Calculated properties

Task: estimate the MACE-MPA-0 (machine-learned potential) result for Sn$_{5}$C$_{4}$O in Immm, no. 71 (under biaxial strain of +3% in the (001) plane).
Answer: ΔE vs. the undeformed cell 21.91 meV/atom and average in-plane stress (tensile positive) 8.134 GPa

Task: estimate the r2SCAN+rVV10 result for RhCo$_{5}$ in P$\bar{6}$2m, no. 189.
Answer: net spin moment 1.64 μ_B/atom